Simulation summary

Task: estimate the HSE06 on r2SCAN geometries result for a Ga atom (bonded to 4 O; 3.78 Å from the defect) at interstitial H (charge +1; as a hydroxyl; nearest metals In at 2.6 Å, In at 2.6 Å, Zn at 2.8 Å, Ga at 3.0 Å and Ga at 3.0 Å) in low-density amorphous structure of InGaZnO₄ at 5.53 grams per cubic centimetre (remark: such values missed their lab check; a learned potential made the glass).
Answer: ⁷¹Ga quadrupole coupling C_Q (eQV_zz/h) -25.9 MHz